clean (1̄11)-oriented slab of monoclinic ZrO₂, etch step SF6(g) → F (on 1 Zr) + F (on 2 Zr) + SF4 (on 1 Zr), where the SF4 is held only through its F, with no bond from its S to the surface (SF6 breaking its S-F bond), 1.33 nm² cell / rev-vdW-DF2//r2SCAN+rVV10 (remark: not checked against measurements) / reaction energy of the same dissociation from separated reactants to the lowest-energy product found (bonding may differ from the equation) -1.81 eV